Computed values

PBEsol predicts that B6Nb2Y [P6/mmm, No. 191] has a bulk elastic modulus of 255 GPa.
PBEsol gives CdKNaO2 [C2/m, No. 12] a bulk elastic modulus of 36 GPa.
PBEsol gives Al3Rh4Ti [P4/mmm, No. 123] a bulk elastic modulus of 213 GPa.
PBEsol predicts that Al4Cu2IrRu [Cmm2, No. 35] has a bulk elastic modulus of 182 GPa.